r2SCAN gives SmPm4Ce3N8 (R-3m) a net magnetization M excluding the 4f moments of promethium and samarium of 0.00 μB per formula unit.